Simulation summary

ligand elimination from Mo((CH3)3CN)2Cl2* to Mo((CH3)3CN)Cl2* + (CH3)3CN* on the O-covered (11.4 per nm²) (110) face of molybdenum (surface cell area 1.75 nm²) was studied in rev-vdW-DF2 (remark: this method missed its lab check on clean surfaces' barriers; the layer has a lower arrangement that the search missed; the layer rearranges into a higher form than its reference, and a lower one may exist), where its transition-state energy relative to the gas-phase reactant equals -1.08 eV.